DFT results

Mg3ZnSeTe3 (Cm) | r²SCAN | mean atomic volume 30.6 Å^3/atom
L10 VPt | PBEsol | electronic DOS in a window of about ±0.2 eV centered on the Fermi energy 0.682 states/eV per atom | mean magnitude of the group velocity on the Fermi surface 4.636 10⁵ m/s | polarization-averaged intraband plasma energy 5.725 eV | unscreened plasma energy in the basal plane 5.849 eV | c-axis Drude plasma frequency 5.468 eV | direction-averaged ρλ 8.374 10⁻¹⁶ Ω m²
IrRh7 (Fm-3m) | GFN1-xTB (tight binding) (remark: without LO-TO splitting) | highest-frequency Γ mode without LO–TO splitting 200 cm^-1
Cu2ZnGeTe4 (I-4) | r²SCAN | formation enthalpy -0.23 eV atom⁻¹
chalcopyrite CuInTe2, uniaxially strained by -3% along [100] | PET-OMAD-S (machine-learned potential) (remark: without LO-TO splitting) | highest-frequency Γ mode without LO–TO splitting 186 cm^-1
CaRhNiSi2 (I-4m2) | r²SCAN | lowest optical phonon frequency at Γ (imaginary shown as negative) 173.8 cm^-1
Gd3Rb2TlS6 (C2/m) | r²SCAN | mean atomic volume 27.6 Å^3/atom
IrAu3 (I4/mmm), using the IrPt3 cell parameters | PBEsol | computed Eg 0.00 eV
Hf6Al3CN2 (C2/m) | r²SCAN | electronic DOS in a window of about ±0.4 eV centered on the Fermi energy 0.291 states/eV per atom | maximum zone-centre vibrational frequency of the computational cell 637.3 cm^-1
MgLaAu2Zn2 (P-3m1) | HSE06 | electronic DOS in a window of about ±0.2 eV centered on the Fermi energy 0.503 states/eV per atom | Hill shear modulus 12.94 GPa | polycrystalline Young's modulus (Hill) 36.80 GPa | elastic stiffness coefficient c11 139.6 GPa | elastic stiffness coefficient c12 73.57 GPa | elastic stiffness coefficient c13 48.15 GPa
B3N2P (I-4m2), uniaxially strained by -1.6% along [110] | GFN1-xTB (tight binding) | computed Eg 2.97 eV
YZrBi (I4/mmm), using the ScZrBi cell parameters | PBEsol | electronic DOS in a window of about ±0.2 eV centered on the Fermi energy 0.796 states/eV per atom
SrPtSeO6 (P312) | BEEF-vdW | elastic stiffness coefficient c13 52.10 GPa | elastic stiffness coefficient c33 119.1 GPa | elastic stiffness coefficient c44 40.11 GPa | Poisson's ratio (Hill) 0.295 | polycrystalline longitudinal sound velocity 5.212 km/s | speed of sound (shear waves, polycrystal) 2.812 km/s
Pt2SeS (Fmmm) | SG4 | mean atomic volume 19.7 Å^3/atom
Ni2CuIn (I-4m2) | r²SCAN | ρ0λ within the basal plane 10.00 10⁻¹⁶ Ω m² | ρ0 × λ (∥ c) 6.750 10⁻¹⁶ Ω m²
ZnCd2 (Fm-3m) | HSE06 | B0 47 GPa
RbKMgGeO4 (I-4) | SevenNet-l3i5 (machine-learned potential) | mean atomic volume 16.9 Å^3/atom
Be3ZnCd2S4Se2 (P1) | r²SCAN | one-third of the trace of the high-frequency dielectric tensor 5.640 | direction-averaged n(0) 2.375
MoNiGe (Imma) | r²SCAN | mean atomic volume 13.0 Å^3/atom
γ′-Ni3Al (Pm-3m), +2% uniaxial strain along [001] | PBEsol | lowest optical phonon frequency at Γ (imaginary shown as negative) 208.3 cm^-1
Hf4ZnGaN2 (P-6m2) | rVV10 | computed Eg 0.00 eV
AlB3P2Sb2 (Cmm2) | PBEsol | electronic DOS in a window of about ±0.2 eV centered on the Fermi energy 0.055 states/eV per atom | Hill shear modulus 66.69 GPa | polycrystalline Young's modulus (Hill) 164.8 GPa | Poisson's ratio (Hill) 0.236 | estimated Vickers hardness (empirical correlation) 10.07 GPa | polycrystalline longitudinal sound velocity 6.541 km/s
MgCdZn2O4 (R3m) | r²SCAN | calculated density 5.361 g/cm^3 | avg. NN distance rNN 1.987 Å | cell length a 3.306 Å | c lattice constant 32.54 Å | mean distance between the oxygen site and the 4 closest atoms 2.032 Å
MgBeCd4Se2Te4 (C2), uniaxially strained by +2% along [010] | r²SCAN | cell length a 6.201 Å | b 18.95 Å | c lattice constant 6.208 Å | calculated density 5.243 g/cm^3 | avg. NN distance rNN 2.601 Å | shortest bond length from Cd to its first coordination sphere 2.685 Å